Simulation summary

- intergranular diffusion of tantalum along the Σ5(310)[001] symmetrical tilt boundary of bcc molybdenum: r2SCAN meta-GGA (remark: this method missed its lab check; may depend on the cell's width) activation energy including any defect formation (along [001]) 3.27 eV, activation energy in the easiest direction minus the bulk's -1.22 eV, activation energy in the easiest direction minus the bulk's, plus the segregation energy -1.20 eV